DFT results

formula	symmetry	method	lowest optical phonon at the zone centre (negative if imaginary) [cm⁻¹]
TiCoCuIn	F$\bar{4}$3m, no. 216	PET-OMat-S (machine-learned potential)	124.3
LaTe2	C2/m	PBEsol	39.40